Calculated properties

W(100) with one W atom 1.5 Å below the surface replaced by Hf / BEEF-vdW on rescaled rev-vdW-DF2 geometries (remark: the same calculation in rev-vdW-DF2 missed its lab check on pure metals) / substitution energy of Hf for W relative to bulk Hf and bulk W: 0.14 eV / E_seg (vs. equivalent site 4.6 Å deep, negative when this site is preferred): -0.07 eV
gaseous CoBr3⁻, quartet, anion of: cobalt tribromide / ωB97X-D3(BJ) / ZPE: 0.061 eV
Hf₀.₅Zr₀.₅O₂ with the monoclinic P21/c structure and 9.38% cationic substitution by Ti, fully relaxed, single Zr₁₅Hf₁₄Ti₃O₆₄ SQS / LDA (remark: not checked against measurements) / min(apc, bpc, cpc): 5.038 Å / intermediate pseudocubic lattice parameter: 5.135 Å / max(apc, bpc, cpc): 5.210 Å
MnP-type NiSi (No. 62), titanium substitutional on nickel (Ti_Ni) / PBEsol (remark: not checked against measurements) / defect relaxation volume: 8.6 Å³ / slope of the defect formation energy versus biaxial strain in the (001) plane (tensile positive): -68 meV/% / ∂E_form/∂ε for [100] uniaxial loading with free lateral relaxation, tensile strain positive: -32 meV/%
N on O's site in amorphous In2O3 / HISS (remark: a learned potential made the glass; not checked against measurements, and a related check on crystals missed; a single hole may be bound too weakly) / standard deviation of the (+1/0) charge transition level over sites: 0.42 eV / standard deviation of the (0/-1) charge transition level over sites: 0.50 eV / standard deviation of ε(+1/0) − E_VBM across sites: 0.43 eV / standard deviation of ε(0/-1) − E_VBM across sites: 0.50 eV
substrate-free HfO₂ film with a thickness of 12 cation layers, cut parallel to the (101) plane of the polar Pca21 crystal, polarization along c, 1 F⁻ adsorbed on the positive surface and 1 O replaced by F on the negative surface per 36 Å² cell / r2SCAN+rVV10 (remark: not checked against measurements) / interlayer spacing between cation layers 1 and 2 (numbered from the positively polarized surface): 1.655 Å / interlayer spacing between cation layers 2 and 3 (numbered from the positively polarized surface): 1.826 Å / interlayer spacing between cation layers 3 and 4 (numbered from the positively polarized surface): 1.821 Å / interlayer spacing between cation layers 4 and 5 (numbered from the positively polarized surface): 1.809 Å / interlayer spacing between cation layers 5 and 6 (numbered from the positively polarized surface): 1.806 Å / interlayer spacing between cation layers 6 and 7 (numbered from the positively polarized surface): 1.815 Å
heavily tin-doped 4H-SiC (P6_3mc) with 1.56% carbon-site substitution (7.6×10²⁰ cm⁻³), periodic neutral impurity centers of 3m symmetry, hexagonal site with a first shell of 4 Si, pristine r2SCAN lattice vectors, non-SOC calculation / r2SCAN (remark: not checked against measurements; another form is close in energy, and other methods may prefer it) / free carriers per dopant in the host bands: 0.00
H + MoO₂Br₂ → HBr + MoO₂Br (abstraction, gas phase) / r2SCAN-D4//ωB97X-D3(BJ) (remark: the same calculation in ωB97M-V missed its lab check on transition metals' reaction enthalpies) / enthalpy change from reactants to products at 298 K: 5.9 kJ/mol